Compound, Space group, Method, Debye temperature derived from elastic moduli [K], lab value
BaMgTe2, R3m, GGA-PBEsol, 199.3, -
VRh2Ni, P4/mmm, GGA-PBEsol, 516.2, -
AlPOTe3, P1, MACE-MPA-0 (machine-learned potential), 153.4, -
ZnSnSSe, P2/m, GGA-PBEsol, 247.1, -
K2CdSiSe4, I-42m, BEEF-vdW, 184.8, -
InBiTe2, C2/m, HSE06 hybrid DFT, 120.8, -
YIn2GaN4, P3m1, GGA-PBEsol, 358.7, -
La2PdTe, R-3m, HSE03, 178.2, -
Ti2GaN, R3m, GGA-PBEsol, 632.2, -
barium orthogermanate, Ama2, GGA-PBEsol, 290.1, -
Sc2ZnSnO6, R3, GGA-PBEsol, 513.8, -
RhAl3S6, R-3, DFT-LDA, 487.7, -
Ba2Ca2O2SeTe, P3m1, GGA-PBEsol, 216.4, -
Sr2BaIn, P4mm, GGA-PBEsol, 146.4, -
potassium dichloroiodate, R-3m, DFT-LDA, 151.4, -
Ba4Mg4CuAg3, I4mm, PET-MAD-S 1.6 (machine-learned potential), 158.5, -
VPd2Zn, P4/mmm, GGA-PBEsol, 409.5, -
Mg2YN, R-3m, HSE06 hybrid DFT, 334.4, -
Sr4Po3S, Pm-3m, PET-MAD-S 1.6 (machine-learned potential), 198.9, -
Ti2NbAl5, Pmm2, GGA-PBEsol, 581.5, -
In3GaP2Sb2, R3m, GGA-PBEsol, 246.0, -
ZrPtGe, P-6m2, PET-OMat-S (machine-learned potential), 315.3, -
BeZnGe2N4, I-4, GGA-PBEsol, 697.2, -
molybdenum diboride, Pmmn, BEEF-vdW, 864.6, "MoB2 (phase not stated): Debye temperature 534 K (calorimetric, low temperature, acoustic modes only convention, low-temperature heat capacity)"
Na2BaSrSb2, P-4m2, HISS, 177.6, -
Cs2H2S, C2/c, GGA-PBEsol, 155.5, -
BaB2ZrS3O3, P1, PBE0-1/3, 354.9, -
Sr2MnMgO2Se2, Cm, PET-OMat-S (machine-learned potential), 290.2, -
Ga2LuAlS6, R3, GGA-PBEsol, 314.3, -
LaGa2Cu3O6, C2/m, MACE-MPA-0+D3(BJ) (machine-learned potential), 375.9, -
Al3PAsSb, C2221, PET-OMAD-S (machine-learned potential), 361.4, -
InGa6As4Sb3, Cm, MACE-MPA-0 (machine-learned potential), 242.1, -